{"formula": "Au2Cl3", "sg": "Fdd2", "xc": "r2SCAN+rVV10", "formation enthalpy [eV atom⁻¹]": -0.29}
{"formula": "actinium manganese aluminum sulfide Ac₃MnAlS₇", "sg": "P6₃, #173", "xc": "DFT (r2SCAN)", "formation enthalpy [eV atom⁻¹]": -2.10}
{"formula": "ScCoRu2C", "sg": "P4/mmm", "xc": "DFT (r2SCAN)", "formation enthalpy [eV atom⁻¹]": -0.29}
{"formula": "BiC₂PSc₄", "sg": "P6̄m2, #187", "xc": "DFT (r2SCAN)", "formation enthalpy [eV atom⁻¹]": -0.92}
{"formula": "sodium protactinium plutonium telluride Na₃PaPu₃Te₈", "sg": "R3̄m, #166", "xc": "r2SCAN+rVV10", "formation enthalpy [eV atom⁻¹]": -1.29}
{"formula": "V-Mn compound V₁₃Mn₃", "sg": "Amm2, #38", "xc": "DFT (r2SCAN)", "formation enthalpy [eV atom⁻¹]": -0.05}
{"formula": "thallium tin selenide Tl₄SnSe₄", "sg": "P2₁/c, #14", "xc": "r2SCAN+rVV10", "formation enthalpy [eV atom⁻¹]": -0.49}
{"formula": "V-Cr-Sn compound V₁₂CrSn₃", "sg": "Pmmm, #47", "xc": "DFT (r2SCAN)", "formation enthalpy [eV atom⁻¹]": -0.07}